Calculated properties

Ta2TiSiC4 in P3m1, +1% biaxial strain in the (10-10) plane by N12 -> density of electronic states g(E) within roughly 0.2 eV on either side of the Fermi level 0.496 states/eV per atom, E_strain 2.231 meV per atom, average in-plane stress (tensile positive) 2.967 GPa
CrCu2ZnN in P4/mmm, under biaxial strain of -4.5% in the (001) plane by PBEsol -> density of electronic states g(E) within roughly 0.2 eV on either side of the Fermi level 0.515 states/eV per atom, near-EF spin polarization 41.46 %, maximum atom-resolved spin moment 1.243 μB, MAE per atom (> 0 for easy axis) -0.015 meV per atom, magnetocrystalline anisotropy constant K (K > 0 for an easy axis) -0.228 MJ/m³, M_orb for the most magnetic atomic species -0.009 μB
Co7PdNi2 in P3m1 by PBEsol -> density of electronic states g(E) within roughly 0.2 eV on either side of the Fermi level 0.914 states/eV per atom, near-EF spin polarization -64.48 %, maximum atom-resolved spin moment 1.720 μB
Y2CoIr2Ni in C2/m by PBEsol -> density of electronic states g(E) within roughly 0.2 eV on either side of the Fermi level 0.919 states/eV per atom
UCo2 in Fd-3m by PBEsol (remark: doubtful) -> density of electronic states g(E) within roughly 0.2 eV on either side of the Fermi level 1.489 states/eV per atom, maximum atom-resolved spin moment 0.680 μB
MnBi2O6 in P-31m by N12 (remark: not the ground state) -> density of electronic states g(E) within roughly 0.2 eV on either side of the Fermi level 0.385 states/eV per atom, near-EF spin polarization 1.57 %, maximum atom-resolved spin moment 2.479 μB
Rh8Au in I4/mmm by r2SCAN-L -> density of electronic states g(E) within roughly 0.2 eV on either side of the Fermi level 1.648 states/eV per atom
SrCaIrGaO6 in Cm, +2% uniaxial strain along [001] by r2SCAN (remark: doubtful: two programs disagree under PBEsol) -> density of electronic states g(E) within roughly 0.2 eV on either side of the Fermi level 0.344 states/eV per atom, near-EF spin polarization -97.24 %
Ir3Ga in Fm-3m by PBEsol -> density of electronic states g(E) within roughly 0.2 eV on either side of the Fermi level 1.861 states/eV per atom, average vF 1.916 10⁵ m/s, near-EF spin polarization -7.38 %, maximum atom-resolved spin moment 0.125 μB
PdS in P63/mmc, under biaxial strain of -1% in the (0001) plane by r2SCAN -> density of electronic states g(E) within roughly 0.2 eV on either side of the Fermi level 0.500 states/eV per atom, E_strain 1.554 meV per atom, average in-plane stress (tensile positive) -1.571 GPa
CaMnAu2 in Fm-3m by LDA -> density of electronic states g(E) within roughly 0.2 eV on either side of the Fermi level 0.601 states/eV per atom, average vF 6.101 10⁵ m/s, near-EF spin polarization -39.86 %, maximum atom-resolved spin moment 3.948 μB
UPd2Sn3 in P6/mmm by HSE06 (remark: not the ground state) -> density of electronic states g(E) within roughly 0.2 eV on either side of the Fermi level 0.611 states/eV per atom, near-EF spin polarization 52.62 %, maximum atom-resolved spin moment 2.732 μB
LaPdSi2 in Cmcm, under biaxial strain of +0.75% in the (001) plane by r2SCAN -> density of electronic states g(E) within roughly 0.2 eV on either side of the Fermi level 0.375 states/eV per atom, E_strain 1.226 meV per atom, average in-plane stress (tensile positive) 1.335 GPa
LiYbAg2Sb2 in P-3m1, under biaxial strain of +1.5% in the (0001) plane by PBEsol (remark: doubtful: the average over energy may be far from the value at the Fermi level itself, and can even change the other way) -> density of electronic states g(E) within roughly 0.2 eV on either side of the Fermi level 1.046 states/eV per atom
Ta2Au2C in R-3m by vdW-DF-cx -> density of electronic states g(E) within roughly 0.2 eV on either side of the Fermi level 0.528 states/eV per atom
Ti3Fe2Pd in P4/mmm, under biaxial strain of +3% in the (001) plane by r2SCAN -> density of electronic states g(E) within roughly 0.2 eV on either side of the Fermi level 0.769 states/eV per atom, average in-plane stress (tensile positive) 6.630 GPa
Fe4Co4PtNi in Amm2, at 15 GPa by PBEsol+SOC -> density of electronic states g(E) within roughly 0.2 eV on either side of the Fermi level 1.282 states/eV per atom, maximum atom-resolved spin moment 2.427 μB, largest absolute orbital contribution to an atom's magnetic moment 0.070 μB
V2FeNi3 in P4/mmm, on the lattice of Mn2FeNi3 by HSE06 -> density of electronic states g(E) within roughly 0.2 eV on either side of the Fermi level 0.421 states/eV per atom, near-EF spin polarization -16.75 %, maximum atom-resolved spin moment 3.134 μB
MnAl2B2 in P4/mbm by MGGAC -> density of electronic states g(E) within roughly 0.2 eV on either side of the Fermi level 0.333 states/eV per atom, near-EF spin polarization -50.11 %, maximum atom-resolved spin moment 2.506 μB
ZnNi5 in R32 by LDA -> density of electronic states g(E) within roughly 0.2 eV on either side of the Fermi level 1.682 states/eV per atom, near-EF spin polarization -64.11 %, maximum atom-resolved spin moment 0.377 μB
Sc6HfGeN in F-43m by PBEsol -> density of electronic states g(E) within roughly 0.2 eV on either side of the Fermi level 1.021 states/eV per atom
C49 ZrSi2 by rev-vdW-DF2 -> density of electronic states g(E) within roughly 0.2 eV on either side of the Fermi level 0.248 states/eV per atom
V3Te2Se4 in Cm, -2% uniaxial strain along [010] by optB88-vdW -> density of electronic states g(E) within roughly 0.2 eV on either side of the Fermi level 0.570 states/eV per atom
Au5In2Sn2 in P-3m1, 1 GPa by BEEF-vdW (remark: doubtful) -> density of electronic states g(E) within roughly 0.2 eV on either side of the Fermi level 0.350 states/eV per atom
Sn2Zn3S3Se2 in R3m by PBEsol -> density of electronic states g(E) within roughly 0.2 eV on either side of the Fermi level 0.150 states/eV per atom
L12 Pt3In in Pm-3m, -0.8% [110] uniaxial strain by WC -> density of electronic states g(E) within roughly 0.2 eV on either side of the Fermi level 0.763 states/eV per atom, average vF 3.927 10⁵ m/s
Ag5Sn2 in P-1, -1.6% biaxial strain in the (010) plane by r2SCAN -> density of electronic states g(E) within roughly 0.2 eV on either side of the Fermi level 0.310 states/eV per atom, E_strain 2.510 meV per atom, average in-plane stress (tensile positive) -1.018 GPa
FeRu2Ga in Fm-3m, 6 GPa by LDA -> density of electronic states g(E) within roughly 0.2 eV on either side of the Fermi level 0.906 states/eV per atom, average vF 2.909 10⁵ m/s, near-EF spin polarization 28.25 %, maximum atom-resolved spin moment 2.420 μB
La3Li2Sn2 in Immm by AM05 -> density of electronic states g(E) within roughly 0.2 eV on either side of the Fermi level 1.020 states/eV per atom
Ti2Co2In in P4/mbm by WC -> density of electronic states g(E) within roughly 0.2 eV on either side of the Fermi level 0.817 states/eV per atom
Ni3O4 in Cmmm, biaxially strained by +3% in the (001) plane, cell otherwise fixed by r2SCAN -> density of electronic states g(E) within roughly 0.2 eV on either side of the Fermi level 0.722 states/eV per atom, E_strain 16.40 meV per atom, average in-plane stress (tensile positive) 9.298 GPa
BiBr2I in P63/mmc by WC (remark: doubtful) -> density of electronic states g(E) within roughly 0.2 eV on either side of the Fermi level 0.854 states/eV per atom